First-principles data

When Cd_Pd in La2Ir3PdAl4 [P-4m2, no. 115] (1-in-4 replacement) is calculated with DFT-PBEsol, the ΔE_sub is 1.93 eV.
When Al6NP3As2 [Pm, no. 6] is calculated with mTASK, the electron effective mass is 0.29 m0.
When v_Mg× in Ca2Mg3Ga [R-3m, no. 166] (24-atom simulation cell, with respect to the elemental phases) is calculated with DFT-r2SCAN, the defect formation enthalpy ΔH_f is 1.03 eV.
When ordered Ge0.8Si0.2 (100) [C2/m, no. 12] (17.2 Å layer with hydrogen surface passivation) is calculated with DFT-r2SCAN, the ionisation energy is 4.55 eV.
When ordered Ba0.25Ca0.75ZnSn [C2/m, no. 12] is calculated with DFT-r2SCAN, the density of states within about 0.4 eV of the Fermi energy is 0.214 states/eV per atom.
We ran DFT-PBEsol on La2Y6AgAu3 [I4mm, no. 107] and found that its V/N is 26.0 Å^3/atom.
We ran BLYP on the (10-10) surface of Ti6BP2 [P-62m] (22.6 Å film) and found that its E_vac − E_F is 2.93 eV.
When v_In× (site 2 of 3) in Sc2RhIn8 [P4/mmm, no. 123] (supercell of 33 atoms) is calculated with DFT-r2SCAN, the density of states within about 0.4 eV of the Fermi energy is 0.388 states/eV per atom.